compound; symmetry; system; measured; theory; remark; electron affinity [eV]
CuLiS (11-20) surface; P63/mmc, hexagonal; 5.8 Å slab; -; r²SCAN+D3(BJ); -; 3.2
WMoSe2Te2; -; sheet; -; PBE; doubtful; 4.1
corundum-type indium oxide (0001) surface; -; 12.3 Å slab; In2O3 (Ia-3): electron affinity 4.3 eV; rev-vdW-DF2; -; 5.4
wurtzite boron nitride (11-20) surface; -; 10.2 Å slab; BN (cubic, F-43m): electron affinity -0.3 eV; r2SCAN; -; 2.3
anatase titanium dioxide (110) surface; -; 4.0 Å slab; TiO2 (anatase, I41/amd): electron affinity 4.1 eV (conduction band minimum relative to vacuum); r²SCAN+rVV10; -; 4.0
MgCdI3Cl; -; sheet; -; PBEsol; -; 4.1
S8Sn3Zr; P2/m, monoclinic; 2D sheet, number of layers: 1; -; HSE06@PBE; -; 5.4
GeSn (11-20) surface; P3m1, trigonal; hydrogen-terminated film, 8.6 Å thick; -; LDA; -; 4.1
GeSe8Sn3; P-3m1, trigonal; 2D sheet, number of layers: 1; -; optB86b-vdW; -; 5.6
cristobalite-type germanium dioxide (100) surface; P41212, tetragonal; 7.4 Å slab; -; PBEsol; -; 5.1
GaHgO4Sc (11-20) surface; R3m, rhombohedral; 5.0 Å slab; -; PBE; -; 3.8
As2In5Sb3 (100) surface; I-4m2, tetragonal; 6.9 Å slab; -; LAK; -; 4.3
antifluorite lithium oxide (311) surface; -; 12.6 Å slab; -; PBEsol+D3; -; 1.5
MoSeTe; R3m; sheet, 2 layers; -; LDA; doubtful; 5.0
CdSSeZn (11-20) surface; P3m1, trigonal; 8.0 Å slab; -; HSE06@PBE; -; 3.7
MnPtS4; P2/m; sheet, 1 layer; -; LDA; -; 5.9